Calculated properties

1. orthorhombic ordered W0.8Mo0.2 [Fmmm]: r2SCAN meta-GGA (remark: without LO-TO splitting) highest-frequency Γ mode without LO–TO splitting 241 1/cm